Computed values

- Pt2Ag3 in I4/mmm, (001) surface, 10.3 Å film: r2SCAN γ_surf 1.1 J/m²
- orthorhombic HgZn4S4Se in #44: HSEsol calculated VBM–CBM gap 2.0 eV
- CrOCl, N substituting for O in a sheet, 12.5% N: PBEsol (remark: doubtful) E_vac − EF 5.8 eV
- trigonal AuInSb in #156, (11-20) surface, t_film = 6.1 Å: PBEsol N(E) within ~0.2 eV of EF 0.355 states/eV per atom
- cubic Nb4SbSe8 in #216, (001) surface, t_film = 10.6 Å: r2SCAN calculated VBM–CBM gap 0.0 eV
- orthorhombic Na4TlI5 in #71, (010) surface, t_film = 9.9 Å: PBEsol electron affinity χ 2.3 eV
- monoclinic Mo2SeTe3 in #6, two-dimensional crystal, layer count 3: r²SCAN+D3(BJ) (remark: doubtful) E_vac − EF 4.5 eV
- tetragonal BaPdAlSi2 in #119, (100) surface, t_film = 4.3 Å: PBEsol calculated VBM–CBM gap 0.0 eV
- Li3Ta2NbCo3Al3 in Imm2: WC (remark: doubtful: it includes the strain energy of another functional's geometry) ΔEf -0.3 eV/atom
- mitrofanovite Pt3Te4, Al_Pt (next to 3 Pt and 3 Te), substituted fraction x = 1/12: HSE06 N(E) within ~0.4 eV of EF 0.287 states/eV per atom
- rhombohedral Hf3TiS8 in #166, two-dimensional crystal, number of layers: 1: rVV10 calculated smallest valence-to-conduction band gap at the same k-point 0.784 eV
- LaZnPS in R-3m, neutral Zn-on-La antisite, 32-atom cell: HSE06 calculated largest Eg near the Fermi energy 1.002 eV, calculated energy gap between occupied and unoccupied states 0.000 eV